Calculated properties

[hybrid DFT (HSE06)] hexagonal La2O3 (P-3m1), interstitial oxygen, charge +1, spin 1/2, about Ci symmetry, nucleus: La with 7 O at 2.36 to 2.73 Å, 4.73 Å from the atom with the most spin, mean of 2 alike (remark: this charge is never the stable one; the isotropic part lacks core polarization): isotropic part of the ¹³⁹La hyperfine tensor = 1.09 MHz, anisotropic ¹³⁹La hyperfine coupling constant b (A∥ = a + 2b) = 0.82 MHz